[r²SCAN+rVV10] C9H11N3O3S2 (P-1): electron density of states mass = 7.0 m_e, effective density of conduction states at 300 K = 4.6e+20 per cm³, distance to the next conduction band = 0.13 eV, hole mass = 7.9 m_e, hole density of states mass = 5.6 m_e, effective density of valence states at 300 K = 3.3e+20 per cm³